First-principles data

We ran r²SCAN+rVV10 on an unsupported (001) nanosheet comprising 6 cationic layers of t-HfO₂ (P42/nmc) (indexed with a = 3.6 Å, b = 3.6 Å, c = 5.2 Å, coverage of 2 NH₃ per 25 Å² on each surface) (remark: not checked against measurements) and found that its bulk energy of the parent phase with respect to monoclinic P21/c bulk is 127.8 meV per cation.